DFT results

compound; symmetry; theory; result
Hf2Au3; I4/mmm; r²SCAN; product of resistivity and electron mean free path along the least favourable axis 40.0 ×10⁻¹⁶ Ω m²
CeCoSb2; P4/nmm; r²SCAN; "product of resistivity and electron mean free path along the least favourable axis 74.7 ×10⁻¹⁶ Ω m²; spin polarization of the current 48 %"
Y2HfPd9; P4/mmm; r²SCAN; product of resistivity and electron mean free path along the least favourable axis 23.9 ×10⁻¹⁶ Ω m²
MoZn2Al; P4/mmm; r²SCAN; "product of resistivity and electron mean free path along the least favourable axis 13.1 ×10⁻¹⁶ Ω m²; spin polarization of the current -1 %"